| Compound | Symmetry | System | Functional | Result |
|---|---|---|---|---|
| Ca2Au2MgZn3Ga2 | C2 | - | r2SCAN | near-Fermi-level density of states (DOS, window half-width ≈ 0.4 eV) 0.401 states/eV per atom |
| Rh<sub>2</sub>Si | Pnma, No. 62 | - | HSEsol | near-Fermi-level density of states (DOS, window half-width ≈ 0.4 eV) 0.491 states/eV per atom |
| Zr<sub>2</sub>InC | R-3m, No. 166 | Mg<sub>In</sub> defect, 1/7 substitution | r2SCAN | near-Fermi-level density of states (DOS, window half-width ≈ 0.4 eV) 0.361 states/eV per atom |
| Pt5Al | Cmmm | Co substituting for Pt (site 1 of 3), 1 in 30 | HSE06 | near-Fermi-level density of states (DOS, window half-width ≈ 0.4 eV) 0.467 states/eV per atom; spin polarisation near the Fermi level -0.32 %; net spin magnetisation per cell 5.762 μB; maximum atom-resolved spin moment 2.439 μB |
| Co5Pt2Pd | R3m | Ni substituting for Pt (site 1 of 2), 12.5% Ni | PBEsol | near-Fermi-level density of states (DOS, window half-width ≈ 0.4 eV) 1.018 states/eV per atom; spin polarisation near the Fermi level -62.21 %; net spin magnetisation per cell 38.58 μB; maximum atom-resolved spin moment 1.892 μB |
| L12 MnPt<sub>3</sub> | Pm-3m, No. 221 | Ir<sub>Pt</sub> defect, 1/24 substitution | r2SCAN | near-Fermi-level density of states (DOS, window half-width ≈ 0.4 eV) 0.695 states/eV per atom; spin polarisation near the Fermi level 14.13 %; maximum atom-resolved spin moment 4.127 μB |
| RhNi<sub>2</sub>Al<sub>3</sub> | P4/mmm, No. 123 | Ag<sub>Ni</sub> defect, 1/8 substitution | r2SCAN | near-Fermi-level density of states (DOS, window half-width ≈ 0.4 eV) 0.374 states/eV per atom |
| MoPtNi<sub>2</sub> | I4/mmm, No. 139 | - | SOGGA | near-Fermi-level density of states (DOS, window half-width ≈ 0.4 eV) 0.835 states/eV per atom |